Calculated properties

## ScPtSn in P63mc, (11-20) surface, 9.0 Å film
HSE06 results
remark: doubtful: it includes the strain energy of another functional's geometry
surface energy: 1.44 J/m^2

## Ta$_{3}$MoGa$_{2}$C$_{2}$ in P3m1, (11-20) surface, 4.6 Å film
GGA-PBEsol results
calculated band gap E$_{g}$: 0.00 eV

## Y$_{2}$ScN$_{3}$ in Immm
r²SCAN results
hole conductivity effective mass (directional harmonic mean): 0.379 m₀

## BaRh$_{4}$SO$_{7}$ in R-3m, far pair
PBE0 results
calculated widest band gap in the vicinity of the Fermi level: 1.986 eV
calculated HOMO-LUMO energy gap ΔE$_{HL}$: 1.096 eV

## Rb$_{4}$GaI$_{5}$ in I4, (100) surface, 22.5 Å film
WC results
remark: doubtful: it includes the strain energy of another functional's geometry
surface energy: 0.13 J/m^2

## Ca$_{3}$Ni$_{2}$Ga$_{3}$ in C2/m, (010) surface, 8.2 Å film
HSE06 results
D(E) averaged from about 0.2 eV below to about 0.2 eV above E$_{F}$: 0.358 states/eV per atom

## (110)-oriented cubic RuCs₂Cl₆ surface in Fm3̄m, d_slab = 10.7 Å
SevenNet-l3i5 (machine-learned potential) results
surface energy: 0.08 J/m^2

## V11Mo in Immm, (001) surface, 19.0 Å film
r²SCAN results
surface energy: 2.76 J/m^2

## yttrium monoaluminate (YAlO$_{3}$) in Pnma, P$_\text{O}$ (4-fold site), 4.17% P
r²SCAN results
total spin moment per cell: 1 Bohr magnetons
largest on-site spin moment: 0.382 Bohr magnetons

## V$_{5}$Cu in Cmmm, (010) surface, 18.0 Å film
HSE06 results
calculated band gap E$_{g}$: 0.00 eV

## La$_{9}$In$_{3}$C$_{2}$ in P-3m1, neutral In$_\text{i}$, 28-atom cell
r²SCAN results
D(E) averaged from about 0.4 eV below to about 0.4 eV above E$_{F}$: 0.752 states/eV per atom

## Y6SbP2Se3 in P-1, Br substituting for P, 1 in 6
vdW-DF-C09 results
D(E) averaged from about 0.4 eV below to about 0.4 eV above E$_{F}$: 0.364 states/eV per atom

## Zr$_{2}$Se$_{3}$Te, two-dimensional (2D) nanosheet
HSE06 results
IP: 5.74 eV

## KTcCl$_{3}$ in Cc, S$_\text{Cl}$ (site 1 of 6), 1 in 24
r²SCAN results
total spin moment per cell: 1 Bohr magnetons
largest on-site spin moment: 0.431 Bohr magnetons

## BaScAsO5 in C2/c, neutral Sc vacancy, 32-atom cell
r2SCAN+D3(BJ)-ATM results
total spin moment per cell: 3 Bohr magnetons
largest on-site spin moment: 0.817 Bohr magnetons

## Zr$_{5}$N$_{2}$ in P-1, neutral V$_\text{N}$, 28-atom cell
GGA-PBEsol results
D(E) averaged from about 0.4 eV below to about 0.4 eV above E$_{F}$: 0.775 states/eV per atom

## Ca2Pt3InGa4 in C222
r²SCAN results
D(E) averaged from about 0.4 eV below to about 0.4 eV above E$_{F}$: 0.426 states/eV per atom

## CuMn$_{2}$Ge$_{2}$ in P2/c, Ga$_\text{Ge}$ (6-fold site), 1 in 12
HSE06 results
D(E) averaged from about 0.4 eV below to about 0.4 eV above E$_{F}$: 0.308 states/eV per atom
near-E$_{F}$ spin polarization: -13.03 %
total spin moment per cell: 33.05 Bohr magnetons
largest on-site spin moment: 3.383 Bohr magnetons

## Co$_{2}$Ni in I4/mmm, (110) surface, 5.2 Å film
r²SCAN results
D(E) averaged from about 0.2 eV below to about 0.2 eV above E$_{F}$: 0.783 states/eV per atom
near-E$_{F}$ spin polarization: -66.83 %
largest on-site spin moment: 2.017 Bohr magnetons

## Ba2ZnO2Cl2 in C2/m, neutral Zn vacancy, 28-atom cell
r²SCAN results
total spin moment per cell: 2 Bohr magnetons
largest on-site spin moment: 0.912 Bohr magnetons

## CaGaI$_{3}$ in C2/m
HSEsol results
calculated band gap E$_{g}$: 3.64 eV

## Fe$_{6}$Cr$_{2}$MoMn$_{3}$ in Immm
r²SCAN results
remark: doubtful
D(E) averaged from about 0.4 eV below to about 0.4 eV above E$_{F}$: 0.996 states/eV per atom
near-E$_{F}$ spin polarization: -9.68 %
G$_{Hill}$: 35.57 GPa
Hill-averaged Young's modulus: 95.79 GPa
ω$_{max}$(Γ) of the simulation cell: 293.7 1/cm
largest on-site spin moment: 3.015 Bohr magnetons

## Ti2Ag in I4/mmm, Si substituting for Ag, 1 in 9
LDA results
remark: doubtful: it includes the strain energy of another functional's geometry
substitutional energy: -0.60 eV

## Hf$_{2}$ZrPt$_{3}$Al$_{3}$ in Amm2
PBEsol+SOC results
remark: doubtful: the cells may differ in a second way, such as a distortion that only some of them made, so their differences needn't come from the stated change
D(E) averaged from about 0.4 eV below to about 0.4 eV above E$_{F}$: 0.578 states/eV per atom